Calculated properties

Task: estimate the PBEsol result for VPtSi(110) surface [F-43m] (6.1 Å thick film).
Answer: D(E) averaged from about 0.2 eV below to about 0.2 eV above EF 0.835 states/eV per atom, spin polarization near the Fermi level 4.18 % and largest local magnetic moment (spin contribution) 1.244 Bohr magnetons

Q: What does HSE06@PBE give for a sheet of SO6I2 [C2/c] (2 layers)?
A: The computed band gap Eg is 3.16 eV.

Task: estimate the PBE result for MoN [P63/mmc] (-1% biaxial strain in the (0001) plane).
Answer: a-axis lattice constant 2.827 angstrom and unit-cell edge length c 11.48 angstrom

Q: What does LDA give for a neutral Mo-on-Al antisite defect in MoAl12 [Im-3] (26-atom simulation cell, Mo-rich chemical potentials) (remark: doubtful: it includes the strain energy of another functional's geometry)?
A: The defect formation energy is 0.57 eV.

Q: What does PBEsol give for a (110) film of ScPdSb (about 9 Å thick (on the ordered crystal's own axes), with Ga for the outermost Sb)?
A: The ⟨dNN⟩ is 2.592 angstrom, the thickness between the outermost atoms is 6.466 angstrom and the minimum distance d_min from a substitution site to any atom in the rest of the slab is 2.557 angstrom.

Q: What does PBEsol give for Ge2Si3(001) surface [C2/m] (H-passivated thin film, t = 10.6 Å)?
A: The computed minimum vertical band gap is 0.995 eV.

Task: estimate the r2SCAN+D3(BJ) result for a 2D slab of Si3GeC2O4 [C2] (1-layer slab).
Answer: cleavage energy 0.44 J/m^2

Q: What does PBEsol give for the (0001) surface of Lu [P63/mmc] (10.7 Å film)?
A: The γ_surf is 1.28 J/m^2.